First-principles data

According to LAK + Landauer transport, the Σ3 (110) twist grain boundary in fcc Ir (remark: the same calculation in r2SCAN missed its lab check) has a specific resistance of 0.640 fΩ m², a mean electron reflection probability of 55.9 % and a Landauer conductance per area of 0.8734 ×10¹⁵ S/m².